At the HSE06 hybrid DFT level, TaCoSi (F-43m) shows a ΔE_f of -0.5 eV per atom.
At the HSE06 hybrid DFT level, RbLiWO4 (I-4) shows a ΔE_f of -2.3 eV per atom.
At the DFT-LDA level, Li5AgCu4 (Cmmm) shows a ΔE_f of 0.0 eV per atom.
At the DFT (PBEsol) level, ordered Al0.5In1.5GeS (C2) shows a ΔE_f of -0.3 eV per atom.
At the optB88-vdW level, Li2CdPbBr6 (R3) shows a ΔE_f of -1.5 eV per atom.
According to r2SCAN meta-GGA, Pd7In (I4/mmm) has a ΔE_f of -0.3 eV per atom.
According to HSE06 hybrid DFT, Li3NbSe2Te2 (Cmm2) has a ΔE_f of -1.0 eV per atom.
At the RPA@r²SCAN level, HfPtS3Se (Cm) shows a ΔE_f of -1.0 eV per atom.